DFT results

## MgAg2TeSe4 (Imma), Cu substituting for Mg, 1 in 4
r2SCAN results
substitution energy: 2.9 eV

## beta-uranium disilicide(11-20) slab, 4.0 Å film
SevenNet-0 (machine-learned potential) results
surface energy: 1.2 J/m²

## Pd8Sn (I4/mmm), (110) surface, 11.7 Å film
PBEsol results
surface energy: 1.9 J/m²

## FeSeO3F (P21/c)
LDA+U results
remark: not the ground state
largest spin moment on one atom: 4.153 μB

## monoclinic Al$_{2}$Co$_{2}$Ni$_{2}$TaTi (#8)
MACE-MPA-0 (machine-learned potential) results
volume: 13 Å³ per atom

## triclinic C$_{4}$MoTa$_{4}$V (#2), Ta-site W (site 2 of 2), 1 in 12
PBEsol results
substitution energy: 0.9 eV

## La2Ir2Ga3 (C2/m)
r2SCAN results
mean distance from Ga to its 6 nearest neighbours: 2.720 Å

## monoclinic Pt$_{2}$S$_{4}$SeTaTe (#8)
LDA results
remark: doubtful: it includes the strain energy of another functional's geometry
energy of formation: -0.6 eV per atom